Calculated properties

Task: estimate the derived from HSE06, and from the study of doping limits (r2SCAN, against HSE06's band edges) result for BeZnGe$_2$N$_4$ (Pc).
Answer: Fermi energy range ΔE$_F$ between the two doping limits 1.84 eV

Task: estimate the derived from HSE06, and from the study of doping limits (r2SCAN, against HSE06's band edges) result for Sc$_3$O$_4$Br (Cmcm).
Answer: Fermi energy range ΔE$_F$ between the two doping limits 4.91 eV

Q: What does derived from HSE06, and from the study of doping limits (r2SCAN, against HSE06's band edges) give for Ag6SiO4(SO4) (I41/amd)?
A: The Fermi energy range ΔE$_F$ between the two doping limits is 1.74 eV.

Task: estimate the derived from HSE06, and from the study of doping limits (r2SCAN, against HSE06's band edges) result for CdAsP (I2$_1$2$_1$2$_1$).
Answer: Fermi energy range ΔE$_F$ between the two doping limits 1.53 eV

Q: What does derived from HSE06, and from the study of doping limits (r2SCAN, against HSE06's band edges) give for silver gallium sulfide (AgGaS$_2$) (Pna2$_1$)?
A: The Fermi energy range ΔE$_F$ between the two doping limits is 1.80 eV.

Task: estimate the derived from HSE06, and from the study of doping limits (r2SCAN, against HSE06's band edges) result for TaRhO$_4$ (I4$_1$md).
Answer: Fermi energy range ΔE$_F$ between the two doping limits 0.94 eV

Task: estimate the derived from HSE06, and from the study of doping limits (r2SCAN, against HSE06's band edges) result for spinel ZnIn2O4 (Fd-3m).
Answer: Fermi energy range ΔE$_F$ between the two doping limits 1.81 eV

Q: What does derived from HSE06, and from the study of doping limits (r2SCAN, against HSE06's band edges) give for MgZnS2 (Pna21)?
A: The Fermi energy range ΔE$_F$ between the two doping limits is 3.65 eV.